{"compound": "amorphous InGaZnO4 of low density (4.75 g/cm³)", "system": "O atom (bonded to 1 In and 2 Ga at 1.86 to 2.09 Å), defect-free, quenched sample 8", "method": "HSE06 on r²SCAN geometries", "remark": "such values missed their lab check; a learned potential made the glass", "nuclear quadrupole coupling constant C_Q of ¹⁷O [MHz]": 5.43}